r2SCAN meta-GGA gives B2 TiBe a modulus of elasticity in shear of 83 GPa and a tensile modulus of 205 GPa.
r2SCAN meta-GGA predicts that a neutral In-site vacancy in ScRh₄In₃ (space group I4/mmm) (in the indium-rich limit) has an energy of formation of 1.94 eV.